tetragonal indium gallium antimonide (In3GaSb4) (#121) was studied in r2SCAN+rVV10, where its ρ_calc equals 5.67 g/cm^3, its ΔE vs. competing phases equals 5 meV atom⁻¹ and its cohesive energy (E_coh) equals 2.97 eV per atom.